orthorhombic LiMn4AsTe3 (No. 59) | r²SCAN+rVV10 | maximum magnetic moment on an individual atom: 4.14 Bohr magnetons | saturation magnetisation μ_0M_s: 0.00 T | magnitude of the spin polarisation of the Fermi-level density of states: 0.0 % | magnetic energy difference ΔE = E_other − EFM (lowest-energy other order): -295 meV per magnetic atom
tetragonal BaNdMn2O6 (No. 123) | r2SCAN | bulk modulus: 187 GPa
Ti2SiC (P63/mmc) | r2SCAN | ΔEf: -0.86 eV atom⁻¹
Hf3Ta3Rh8B6 (Pm-3m), no spin | r2SCAN | calculated E_gap: 0.00 eV
hexagonal RbVBr3 (No. 194) | PBE | ΔEf: -1.26 eV atom⁻¹
trigonal YFeBr (No. 164) | r²SCAN+rVV10 | D_calc: 5.28 g/cm3 | energy relative to the most stable decomposition products: 44 meV atom⁻¹ | E_coh: 4.52 eV atom⁻¹ | electronic density of states at the Fermi level N(EF): 0.32 per eV per atom
cubic NaNbO3 (No. 204) | r2SCAN | calculated E_gap: 2.42 eV; vs experiment: NaNbO3 (Pbcm): band gap = 3.4 eV (photoconductivity)
tetragonal Dy2CuO4 (No. 139) | r2SCAN | D_calc: 8.77 g/cm3 | energy relative to the most stable decomposition products: 20 meV atom⁻¹
monoclinic RbHfOF3 (No. 11) | r2SCAN | cell volume per atom: 13.2 Å3/atom
CsCuCrF6 (Imma) | r²SCAN+U | D_calc: 4.36 g/cm3 | energy relative to the most stable decomposition products: -20 meV atom⁻¹
Ni2ZnGa (Fm-3m), no spin | r2SCAN | ΔEf: -0.33 eV atom⁻¹
hexagonal CaAlO(BO3) (No. 174) | r2SCAN | D_calc: 3.20 g/cm3 | energy relative to the most stable decomposition products: 65 meV atom⁻¹ | E_coh: 6.41 eV atom⁻¹
orthorhombic Ce2CrN3 (No. 71) | PBE | ΔEf: -1.26 eV atom⁻¹
Cs2AgCuCl6 (Fm-3m) | r²SCAN+rVV10 | D_calc: 4.33 g/cm3 | E_coh: 3.11 eV atom⁻¹ | electronic density of states at the Fermi level N(EF): 0.285 per eV per atom
scrutinyite (PbO2), no spin | r2SCAN | ΔEf: -0.96 eV atom⁻¹; vs experiment: PbO2 (α, Pbcn): formation enthalpy = -63.2 kcal/mol (298 K)
tetragonal Mg2Ni4GeO8 (No. 139) | r²SCAN+U | D_calc: 5.52 g/cm3 | energy relative to the most stable decomposition products: 9 meV atom⁻¹
triclinic CaU4O13 (No. 2) | r2SCAN | cell volume per atom: 15.6 Å3/atom
tetragonal Mn2SiO4 (No. 111) | r2SCAN | maximum magnetic moment on an individual atom: 3.97 Bohr magnetons | saturation magnetisation μ_0M_s: 0.00 T | magnetic energy difference ΔE = E_other − EFM (lowest-energy other order): -113 meV per magnetic atom; vs experiment: Mn2SiO4 (tephroite, Pnma): ordered moment = 4.33 μB (single crystal, for Mn, 20 K, M2 site, antiferromagnetic component, in applied magnetic field, polarized neutron diffraction)
tetragonal RbBeP (No. 129) | r²SCAN+rVV10 | D_calc: 3.31 g/cm3 | energy relative to the most stable decomposition products: 133 meV atom⁻¹ | E_coh: 3.21 eV atom⁻¹
orthorhombic LiSrF3 (No. 62) | HSE06 | calculated lowest direct bandgap: 10.08 eV
rhombohedral Ba3Y2Fe3O12 (No. 146) | r²SCAN+U | D_calc: 5.81 g/cm3 | energy relative to the most stable decomposition products: 115 meV atom⁻¹ | electronic density of states at the Fermi level N(EF): 0.16 per eV per atom
Mn2Fe6O11 (P1) | r²SCAN+rVV10, by a search for non-collinear orders | M_tot (noncollinear): 0.00 μB per formula unit
monoclinic RhGeSe (No. 14) | r2SCAN | ΔEf: -0.50 eV atom⁻¹
tetragonal CaAg2ZrF8 (No. 82) | r2SCAN | D_calc: 4.92 g/cm3 | energy relative to the most stable decomposition products: 35 meV atom⁻¹ | E_coh: 4.84 eV atom⁻¹